First-principles data

With PBEsol, we obtain for Mn₆In₂CN in P4/mmm (under biaxial strain of -1.5% in the (001) plane) an out-of-plane strain ε_⊥ for the (001) orientation of 0.907 %. Calculations on Hf₂SnSiO₈ in I-4m2 (under biaxial strain of -1.5% in the (001) plane) with PBE yield an out-of-plane strain ε_⊥ for the (001) orientation of 1.015 %. Calculations on NbPO5 in P4/nmm (-3% biaxial strain in the (001) plane) with PBE yield an out-of-plane strain ε_⊥ for the (001) orientation of 5.194 %. With PBE, we obtain for Sc₄InN₅ in I4/mmm (under biaxial strain of -0.75% in the (001) plane) an out-of-plane strain ε_⊥ for the (001) orientation of 0.524 %. With PBEsol, we obtain for CuGaCd in Pmmm (under biaxial strain of -1.5% in the (001) plane) (remark: doubtful) an out-of-plane strain ε_⊥ for the (001) orientation of 1.033 %. Calculations on SrCaRu₂O₆ in I-42m (under biaxial strain of -2.4% in the (001) plane) with r2SCAN yield an out-of-plane strain ε_⊥ for the (001) orientation of 1.950 %. Calculations on Mn₃Co₂Ni in P4/mmm (under biaxial strain of -1.6% in the (001) plane) with PBE yield an out-of-plane strain ε_⊥ for the (001) orientation of 1.717 %. With PBEsol, we obtain for cristobalite-type BAsO₄ in I-4 (under biaxial strain of +1.5% in the (001) plane) an out-of-plane strain ε_⊥ for the (001) orientation of -1.244 %. With PBE, we obtain for Cu6InSn in P4/mmm (+1% biaxial strain in the (001) plane) an out-of-plane strain ε_⊥ for the (001) orientation of -1.082 %. With PBEsol, we obtain for Mn₃FeNi₄ in P4/mmm (under biaxial strain of +2% in the (001) plane) an out-of-plane strain ε_⊥ for the (001) orientation of -3.267 %. Calculations on Mn6RuPtN2 in P4/mmm (+0.75% biaxial strain in the (001) plane) with PBEsol (remark: doubtful) yield an out-of-plane strain ε_⊥ for the (001) orientation of -0.430 %. Calculations on TiNbGa₂ in Pmmm (under biaxial strain of -2.25% in the (001) plane) with LDA yield an out-of-plane strain ε_⊥ for the (001) orientation of 1.919 %. With PBEsol, we obtain for Ti₂PdZn in P4/mmm (under biaxial strain of -2% in the (001) plane) an out-of-plane strain ε_⊥ for the (001) orientation of 3.266 %. With PBE, we obtain for Ti₂Co₃Al₃ in P-4m2 (under biaxial strain of +0.75% in the (001) plane) an out-of-plane strain ε_⊥ for the (001) orientation of -0.873 %. Calculations on chalcopyrite CuGaSe₂ in I-42d (under biaxial strain of +0.5% in the (001) plane) with PBE yield an out-of-plane strain ε_⊥ for the (001) orientation of -0.562 %. With PBEsol, we obtain for HfTiO₄ in I4₁md (under biaxial strain of +2.25% in the (001) plane) an out-of-plane strain ε_⊥ for the (001) orientation of -1.274 %.